Simulation summary

monoclinic HfO₂ [P2₁/c, no. 14], pair made of a La atom occupying a Hf lattice site and a W atom occupying a Hf lattice site, charge -1, spin 1, about C1 symmetry, nucleus: Hf with 7 O at 1.98 to 2.35 Å, 3.46 Å from the atom with the most spin | HSE (remark: hardly checked against measurements for such a metal; the isotropic part lacks core polarization) | ¹⁷⁷Hf principal hyperfine coupling constant (smallest in magnitude): 4.44 MHz | ¹⁷⁷Hf HFC principal value A_ii (second largest in magnitude): 4.94 MHz | hafnium-177 hyperfine interaction tensor eigenvalue farthest from zero: 5.97 MHz